formula & method & remark & energy change on moving the defect from bulk WSi2 to the boundary (negative if energetically favourable) [eV] \\
\hline
diffusion of the pair of substitutional Ru and a vacancy on Si sites along the (112)[1-10] symmetric tilt grain boundary in C11b WSi2 & r2SCAN & not checked against measurements & -2.63 \\